Computed values

Experiment gives Gd2Ti2O7 (Fd-3m) a density of 6660 kg/m³, or 6.66 g/cm³.
Task: estimate the r²SCAN+U result for Gd2Ti2O7 in Fd-3m.
Answer: mass per unit volume 6.56 g/cm³ and E_compound − E_competing phases -16 meV per atom

Q: What does r²SCAN give for the (112) surface of Co2NiPt in P42/mmc?
A: The surface energy is 2.01 J m-2.